Calculated properties

Calculations on a freestanding sheet of C (uniaxially strained in-plane by -1%, normal to a shortest lattice vector) with GGA-PBE yield a vacuum work function of 4.22 eV. With GGA-PBE, we obtain for a freestanding sheet of HfVSe<sub>4</sub> a vacuum work function of 5.31 eV. With GGA-PBE, we obtain for a freestanding sheet of ZrMoSe<sub>2</sub>Te<sub>2</sub> (remark: doubtful) a vacuum work function of 4.58 eV. Calculations on a freestanding sheet of PdTa<sub>2</sub>S<sub>5</sub> with HSE03 (remark: doubtful: the step to a band edge, which was taken from another method's bands, may not hold here) yield a vacuum work function of 5.55 eV. Calculations on a sheet of VSn2PtS8 (-1.6% biaxial strain in its plane) with GGA-PBEsol yield a vacuum work function of 6.10 eV. Calculations on a freestanding sheet of WReS<sub>3</sub>Se with GGA-PBE (remark: doubtful) yield a vacuum work function of 4.02 eV. Calculations on a freestanding sheet of ordered FeS<sub>0.5</sub>Te<sub>0.5</sub> with GGA-PBEsol (remark: doubtful: a missing or small moment may come from starting with too little spin, or none) yield a vacuum work function of 4.34 eV. With r²SCAN, we obtain for a freestanding sheet of SnSeTe (remark: doubtful) a vacuum work function of 5.57 eV. Calculations on a freestanding sheet of GeSSe (uniaxially strained in-plane by +2.4%, normal to a shortest lattice vector) with LDA (remark: doubtful) yield a vacuum work function of 5.54 eV. Calculations on a sheet of NbMoS4 (-2% biaxial strain in its plane) with LDA yield a vacuum work function of 6.19 eV. With GGA-PBE, we obtain for a freestanding sheet of TaO<sub>2</sub> a vacuum work function of 5.10 eV. With r²SCAN, we obtain for a freestanding sheet of TaWTe<sub>4</sub> a vacuum work function of 4.97 eV. Calculations on a freestanding sheet of ordered Zr<sub>0.5</sub>Ti<sub>0.5</sub>Te<sub>2</sub> (in-plane strain: +2.4%, biaxial) with GGA-PBEsol yield a vacuum work function of 4.97 eV. Calculations on a freestanding sheet of Si with HSE06 yield a vacuum work function of 4.65 eV. With rev-vdW-DF2, we obtain for a freestanding sheet of GeSb<sub>2</sub>Se<sub>4</sub> (in-plane strain: +1.6%, biaxial) (remark: doubtful) a vacuum work function of 5.19 eV. Calculations on a sheet of Hf2TaSe6 (+0.8% biaxial strain in its plane) with LDA yield a vacuum work function of 5.20 eV. With PBEsol+SOC, we obtain for a freestanding sheet of HfTaSe<sub>4</sub> a vacuum work function of 4.87 eV. Calculations on a sheet of ZrSeTe (-2% uniaxial strain in its plane, at right angles to a shortest lattice vector) with WC (remark: doubtful) yield a vacuum work function of 4.85 eV. Calculations on a freestanding sheet of TaSe<sub>2</sub> (in-plane strain: -1%, biaxial) with GGA-PBEsol yield a vacuum work function of 5.40 eV. With GGA-PBEsol, we obtain for a freestanding sheet of PdTa<sub>2</sub>S<sub>4</sub>Se<sub>2</sub> (in-plane strain: +2%, biaxial) a vacuum work function of 5.56 eV. Calculations on a freestanding sheet of MoS<sub>2</sub> (in-plane strain: -1%, biaxial) with GGA-PBEsol yield a vacuum work function of 5.65 eV. Calculations on a sheet of SnTiS2Se2 with HSE06 (remark: doubtful: this k-mesh is coarse for a metal) yield a vacuum work function of 6.01 eV. With GGA-PBE, we obtain for a freestanding sheet of Sr<sub>2</sub>CuO<sub>2</sub>I<sub>2</sub> (in-plane strain: +1%, biaxial) a vacuum work function of 6.09 eV. With r²SCAN, we obtain for a freestanding sheet of ReSnS<sub>4</sub> a vacuum work function of 5.73 eV. Calculations on a sheet of Fe2SbPSe6 (+6% biaxial strain in its plane) with revPBE (remark: doubtful) yield a vacuum work function of 4.37 eV. Calculations on a freestanding sheet of FeClI with GGA-PBEsol (remark: doubtful) yield a vacuum work function of 5.33 eV. With r²SCAN, we obtain for a freestanding sheet of ZrSnSe<sub>4</sub> (in-plane strain: -1.5%, biaxial) a vacuum work function of 6.05 eV. Calculations on a freestanding sheet of Nb<sub>3</sub>S<sub>4</sub>Se<sub>2</sub> with GGA-PBE (remark: doubtful) yield a vacuum work function of 5.78 eV. With WC, we obtain for a freestanding sheet of NbSnSe<sub>4</sub> a vacuum work function of 5.36 eV. Calculations on a sheet of Nb2S3Se with r²SCAN (remark: doubtful) yield a vacuum work function of 6.07 eV. With WC, we obtain for a sheet of VSnSe4 a vacuum work function of 5.44 eV. With GGA-PBEsol, we obtain for a sheet of Re2S3Se (remark: doubtful) a vacuum work function of 4.32 eV.